r²SCAN+rVV10 run on Cu₂HgGeTeS₃(110) (Cm, monoclinic) (remark: from the mean of two faces 0.6 eV apart; a learned potential puts a cut that couldn't be used 0.08 J/m² lower) finished: semilocal electron affinity = 4.46 eV, semilocal ionisation energy = 4.80 eV
r²SCAN run on Ca₃Ag₃In₈ (Immm, orthorhombic) finished: net magnetic moment = 0.00 μB/atom
r²SCAN run on ZrNiZn4 (R3m) finished: net magnetic moment = 0.00 μB/atom
r²SCAN+rVV10 run on CuPt-ordered Ga₀.₅Al₀.₅As finished: density = 4.52 g/cm³, energy above competing phases = 3 meV/atom, cohesive energy = 3.75 eV/atom